Calculated properties

When methoxo(methyl)bis(methylcyclopentadienyl)hafnium adsorbed on a full inhibitor layer of acetylacetone (enol) (bound by Hacac + NH2* → C5H7O2* + NH3; 3.4 per nm²), less one molecule per cell, on a-Si$_{3}$N$_{4}$ with an areal density of 4.3 per nm² for NH$_{2}$ and 4.3 per nm² for NH (A = 1.16 nm² per cell) is calculated with transition-state theory on optB88-vdW//r2SCAN+rVV10 (remark: not checked against measurements; one patch of a glass that a learned potential made; the slab has a lower form; with estimated vibrations), the Arrhenius E$_{des}$ for intact molecular desorption at 250 °C is 1.09 eV, the log10(k$_{des}$/s⁻¹) for molecular desorption at 150 °C is 5.7, the log10(k$_{des}$/s⁻¹) for molecular desorption at 250 °C is 8.2 and the log10(k$_{des}$/s⁻¹) for molecular desorption at 350 °C is 9.9. When an In atom (with a share of the trapped electrons; neighbours O at 2.07, 2.09 and 2.20 Å; nearest metal In at 2.71 Å; 3.1 Å from the defect) at an O vacancy holding one H (charge -1; as H on metal; the missing O was bonded to 3 In and 1 Ga; nearest metals In at 2.0 Å, Ga at 2.1 Å, In at 2.5 Å, In at 3.3 Å and In at 3.6 Å) in amorphous In-Ga oxide (In:Ga = 3:1) is calculated with DFT (r2SCAN) (remark: a learned potential made the glass; it may ionize in a larger cell; metals trap two of the electrons, and in HSE06 such forms are almost never as stable as charge +1; includes a lasting rearrangement of the glass), the defect-induced increase in the s-electron population of the atom's sphere is 0.23. We ran RPBE-D3//r2SCAN+rVV10 on Ge(100)-(2×1) with one Cl on each dimer atom and adsorbed GeH$_{4}$ (intact molecule, surface coverage 0.78 nm^-2) (remark: not checked against measurements) and found that its binding energy to the surface (negative if bound) is -0.14 eV. When As on Al's site in zinc-blende AlAs in F-43m (charge +2, atom: As with 4 As at 2.48 Å, part of the defect) is calculated with HSE06 ΔSCF on r2SCAN geometries (remark: such values missed their lab check), the As 3d core-level shift (CLS) referenced to the ideal bulk crystal is 2.95 eV. When GeH$_{4}$ adsorbed on the clean Si-Co-Si-terminated CoSi$_{2}$(111) surface (intact molecule, surface coverage 0.91 nm^-2) is calculated with r2SCAN+rVV10 (remark: at best metastable, as a reacted form is lower in r2SCAN+rVV10), the distortion energy of the surface on adsorption is 0.00 eV, the adsorbate preparation energy is 0.00 eV, the interaction energy between the deformed adsorbate and the deformed surface is -0.21 eV, the E$_{ads}$,nl (nonlocal dispersion part of the adsorption energy) is -0.15 eV, the ΔE$_{ZPE}$ on adsorption is 0.02 eV and the maximum harmonic frequency of the adsorbate is 2158 1/cm. We ran r2SCAN ΔSCF on a Hf atom (bonded to 5 O at 1.94 to 2.14 Å; 2.0 Å from the defect's centre; 3.2 Å into the monoclinic HfO2(010) from the electrode's outer plane) at an O vacancy (2.0 Å into the monoclinic HfO2(010) from the electrode's outer plane) in a stack of O-enriched TiN(001)/monoclinic HfO$_{2}$(010)/TiN(001) heterostructure (O excess of 3.7 nm⁻²) (remark: atoms' shifts narrowly missed their lab check; one small model of the interface; includes a wider rearrangement of the stack; atoms move off their sites; the defect has rebonded away from its first site; without the defect, a final state screened by an electron from the metal, up to 1 eV under the poorly screened one; the frozen core made Hf's shifts 21% too large in test molecules) and found that its XPS binding-energy shift of Hf 4f from the same atom's defect-free value is -0.23 eV. When a Si vacancy near the interface of SiO2 on the polar faces of 4H-SiC (model 4) (4H-SiC(000$\bar{1}$)/SiO$_{2}$, C face, interface 2, 3.8 Å inside the SiC, site coordination 4 C) is calculated with hybrid DFT (HSE06) (remark: one site in one model; the defect moves or rebonds away from this site), the total spin moment in charge state +1 is 1 Bohr magnetons, the R$_{min}$(C-C) across the vacancy (charge +1) is 1.57 Å and the maximum Hirshfeld spin moment on a single atom (C), charge state +1 is 0.53 Bohr magnetons. When Fe substitutional at the S site of freestanding single-layer 2H-MoS$_{2}$ is calculated with hybrid DFT (HSE06) (remark: such sites, shapes and spins missed their lab check), the nearest-neighbor distance of the Fe atom (to Mo) in the -1 charge state is 2.61 Å and the Q$_{B}$(Fe) at q = -1 is 0.52 e. We ran ωB97M-V//ωB97X-D3(BJ) on gaseous GeF2(OH)2 (name: difluorodihydroxygermane) (remark: not checked against measurements) and found that its ionization energy without geometry relaxation is 13.04 eV, its adiabatic ionization energy (AIE) is 11.98 eV, its electron affinity (adiabatic) is 0.77 eV and its anion vertical electron detachment energy (VEDE) is 3.09 eV. We ran r2SCAN+rVV10 on Cu on Ga's site in zinc-blende GaSb in F-43m (remark: the spin is unsure) and found that its number of singly occupied orbitals in the 0 charge state is 0.0, its number of singly occupied orbitals in the -1 charge state is 1, its number of singly occupied orbitals in the -2 charge state is 0.0 and its local magnetic moment on the Cu atom in charge state -1, within its PAW sphere is 0.08 Bohr magnetons. We ran RPBE//rev-vdW-DF2 on SiFI(ads) → SiI(ads) + F(ads) on Si-terminated NiSi$_{2}$(111) (remark: not checked against measurements) and found that its reaction energy at infinite separation of the adsorbed species is -0.29 eV. We ran PBEsol on r2SCAN+rVV10 geometries on FE Hf$_{0.5}$Zr$_{0.5}$O$_{2}$(001) (Pca2_1) between Si-terminated CoSi$_{2}$(001) plates with no voltage across them (8 cation planes thick, ordered alloy, fluorite-type CoSi2 strained to fit the film, abrupt single-domain model, polarization counted from cubic fluorite, with 1 O removed for each outermost cation at its top interface) (remark: not checked against measurements; the electrode is strained by up to 5.1%; such voltages were far off in lab checks, mostly with the wrong sign) and found that its built-in voltage V$_{bi}$ (top minus bottom electron barrier, D = 0) is -0.41 V.